TaLuO₄ (C2/m) by r²SCAN (remark: without LO-TO splitting) -> top zone-centre optical mode 870 cm-1
Sr₂TeI₂ (P-3m1) by r2SCAN+D4 -> atomic volume 42.8 A^3/atom
ZnSr₃N₂O (P4/mmm), constrained to the Ba₃ZnN₂O lattice by revM06 -> computed Eg (direct) 2.744 eV
GaCo₂Sc₃ (P4/mmm) by GGA-PBEsol -> compression modulus 107 GPa
AlLuO₃ (Pmc2₁) by r2SCAN+rVV10 -> computed Eg (direct) 4.851 eV
AgAu₂W (P4/mmm) by GGA-PBEsol -> compression modulus 188 GPa
Au₄BaSb (F-43m) by GGA-PBEsol -> atomic volume 21.8 A^3/atom
RuIr₃ (P4/mmm) by r²SCAN -> density of states N(E) averaged over approximately EF ± 0.2 eV 0.874 states/eV per atom, Fermi velocity averaged over the Fermi surface 6.635 10⁵ m/s, direction-averaged Drude plasma frequency 9.930 eV, basal-plane Drude plasma energy ħω_p 10.08 eV, c-axis Drude plasma frequency 9.615 eV, direction-averaged ρλ 4.065 10⁻¹⁶ Ω m²